Simulation summary

rhombohedral Hf3N8Sn3 (R-3m, No. 166), neutral V_N defect (next to 3 Hf and 1 Sn), 28-atom cell, from the pure elements by DFT-PBEsol → formation enthalpy 2.3 eV